Calculated properties

We ran r²SCAN ΔSCF on r²SCAN+rVV10 geometries on an N atom (in C2CoNO3; bonded to O and Co) of the adsorbed product of the step Co(CO)3(NO) → Co(CO)2(NO)* + CO on β-Si3N4(0001) with 6.0 NH2 and 6.0 NH per nm² (coverage 0.67 per nm²) (remark: its lab check passed, but had no case like this; the product may have lower forms; less sure, as electrons probably drifted into a level that the hole pulls down) and found that its N 1s core-level binding energy (CLBE, from the surface's pre-adsorption vacuum level, aligned to one measured peak) is 405.24 eV, its N 1s chemical shift referenced to the substrate's own N 1s line is 4.82 eV and its ΔBE_final(N 1s) vs. substrate peak is -0.25 eV.

When a single Ta adatom at a close-packed step of fcc Co(100) is calculated with RPBE (remark: the same calculation in r2SCAN+rVV10 missed its lab check on metal adatoms; the adatom is metastable, as it's lower once it enters or rearranges the surface), the adatom binding energy at the foot of the step, relative to the free atom (negative if bound) is -6.743 eV.

When the lithium-titanium pair ($\mathrm{Li_{i}}$–$\mathrm{Ti_{Hf}}$) in monoclinic HfO$_2$ (charge -1, spin 1, about C1 symmetry, nucleus: Li with 5 O at 1.88 to 2.14 Å, 1 Ti at 2.31 Å and 1 Hf at 2.67 Å, part of the defect, 2.31 Å from the atom with the most spin) is calculated with r²SCAN on HSE06 geometries, the contact hyperfine coupling to the lithium-7 nucleus is 7.41 MHz, the axial component b of the ⁷Li hyperfine tensor (A∥ = A$_{iso}$ + 2b) is 2.55 MHz, the ⁷Li quadrupolar coupling constant C$_Q$ is -0.25 MHz and the Voronoi spin population of the atom is 0.045 electrons.

We ran DD-PBE0 on HSE06 geometries on Ga on As's site next to Si on As's site in zinc-blende GaAs [F-43m] (charge 0, spin 1/2, about C1 symmetry, nucleus: Ga with 3 Ga at 2.39 to 2.52 Å, part of the defect and with the most spin) (remark: sensitive to the k-mesh) and found that its Voronoi spin population of the atom is 0.200 electrons.

When the reaction SiH3CH3* → SiH2CH3* + H* on Si-terminated CoSi2(111) precovered with 2.7 Me-amd per nm² (1.49 nm² cell, Me-amd: N,N'-dimethylacetamidinate) is calculated with rev-vdW-DF2 (remark: this method missed its lab check on clean surfaces' barriers; an adsorbed state may be short-lived; the layer rearranges into a lower form than its reference; the layer has a lower arrangement that the search missed; counts from the reactant's rearranged layer; the top may be too high, as its layer is in a higher form than the reactant's), the activation energy of the reverse reaction from the separately adsorbed products is 1.66 eV.

When gaseous Sn(acac)2 (name: bis(acetylacetonato)tin) is calculated with binary-encounter-Bethe (BEB) theory on G0W0 levels//ωB97X-D3(BJ) (remark: not checked against measurements), the total ionization cross section at an incident electron energy of 10 eV is 0.697 Å², the total ionization cross section at an incident electron energy of 12 eV is 2.15 Å², the total ionization cross section at an incident electron energy of 15 eV is 5.34 Å², the total ionization cross section at an incident electron energy of 20 eV is 12.9 Å², the total ionization cross section at an incident electron energy of 30 eV is 24.1 Å² and the total ionization cross section at an incident electron energy of 50 eV is 33.6 Å².

When a metal with a share of the trapped electrons at an O vacancy holding one H (charge -1; with two electrons trapped on metals) in amorphous In-Ga-O with In:Ga = 2:1 is calculated with HSE06 ΔSCF on r²SCAN geometries (remark: not checked against measurements; a learned potential made the glass; most sites may ionize in a larger cell; some sites aren't minima in HSE06; some sites include a lasting rearrangement of the glass; most sites are probably less stable than at charge +1), the intersite spread in the chemical shift of the Ga 2p photoelectron binding energy (1σ, restricted to the 16 sites where that atom is Ga) is 0.17 eV and the intersite spread in the chemical shift of the In 3d photoelectron binding energy (1σ, restricted to the 26 sites where that atom is In) is 0.22 eV.

When the reactant complex of the gas-phase abstraction Ru(EtCp)2 + F → Ru(cyclo[C(CH2CH2)CHCHCHCH])(EtCp) + HF (2S+1 = 2) is calculated with r²SCAN-D4//ωB97X-D3(BJ) (remark: not checked against measurements), the relative enthalpy ΔH at 298 K (isolated reactants taken as zero) is -196.3 kJ mol⁻¹.

When a Cl atom (bonded to Ta, and to Si of the surface) of intact adsorbed TaCl5 on bare Si0.5Ge0.5(100), with buckled dimers (p(2×2)) (coverage 0.82 per nm²) is calculated with PBEsol ΔSCF on r²SCAN+rVV10 geometries (remark: its lab check passed, but had no case like this; one random arrangement of the alloy; partly dissociated, with a bond stretched by over 18%), the Cl 2p3/2 core-level binding energy (CLBE, from the surface's pre-adsorption vacuum level, aligned to one measured peak) is 204.18 eV.

When the protonolysis channel of the gas-phase ZrF$_4$ + HN(CH$_3$)$_2$ reaction leading to Zr(N(CH$_3$)$_2$)F$_3$ + HF is calculated with PBE0-D3(BJ)//ωB97X-D3(BJ) (remark: the same calculation in ωB97M-V missed its lab check on transition metals' reaction enthalpies), the Δ$_r$H(298 K) is 95.2 kJ mol⁻¹.

We ran LAK on r²SCAN geometries on an O atom (bonded to 3 Ga; 2.68 Å from the defect) at an O vacancy holding one H (charge -1; as H on metal; the missing O was bonded to 3 Ga; nearest metals Ga at 1.6 Å, Ga at 1.7 Å, Ga at 2.2 Å, Ga at 3.2 Å and Ga at 3.3 Å) in amorphous Ga-Zn oxide (Ga:Zn = 5:1) (remark: such values missed their lab check; a learned potential made the glass; metals trap two of the electrons) and found that its C_Q (e²qQ/h) of ¹⁷O is 5.75 MHz.

When the band of the torsion of OH bonded to Si (mixed with the C-O stretch of O bonded to Al and C; the lower in wavenumber of 2 such; one mode per cell) at the reacting site after the step O-SiMe3* + AlMe2(OiPr) → O-AlMe(OiPr)* + SiMe4 (earlier: SiMe3(NMe2) binds at O-H and loses NMe2 as HNMe2) on α-cristobalite SiO$_2$(101) slab bearing 4.9 single silanols (≡Si-OH) per square nanometer of surface (cell area 1.6 nm²) is calculated with rev-vdW-DF2 (remark: not checked against measurements; the product may have lower forms), the absolute IR intensity A per cell (E-field perpendicular to the surface) is 1.1 km/mol.